Computed values

Within MACE-MPA-0 (machine-learned potential), PbAl2ZrO6 (P4/mmm, no. 123) is found to have a lowest optical phonon frequency at Γ (imaginary shown as negative) of -226.0 1/cm.

InGaZnO4 (indium gallium zinc oxide) (R3m, no. 160) ((0001)-plane biaxial strain: +2.4%, cell clamped out of plane) was studied in DFT (PBEsol), where its lowest optical phonon frequency at Γ (imaginary shown as negative) equals 88.21 1/cm.

Within PET-OMat-S (machine-learned potential), Pd2CuSn (P-6m2, no. 187) is found to have a lowest optical phonon frequency at Γ (imaginary shown as negative) of 128.1 1/cm.

PtNi3Si2 (P-3m1, no. 164) was studied in SevenNet-0 (machine-learned potential), where its lowest optical phonon frequency at Γ (imaginary shown as negative) equals 88.85 1/cm.

Within DFT-LDA, a two-dimensional crystal of WSeTe (in-plane strain: +4.8%, biaxial) is found to have a lowest optical phonon frequency at Γ (imaginary shown as negative) of 138.8 1/cm.

Ta5W2C7 (R-3m, no. 166) was studied in DFT (PBE), where its lowest optical phonon frequency at Γ (imaginary shown as negative) equals 43.09 1/cm.

AlWN2 (P-3m1) was studied in DFT (PBE), where its lowest optical phonon frequency at Γ (imaginary shown as negative) equals 209.8 1/cm.

TlNa2 (P6/mmm, no. 191) was studied in PET-OMAD-S (machine-learned potential), where its lowest optical phonon frequency at Γ (imaginary shown as negative) equals -45.83 1/cm.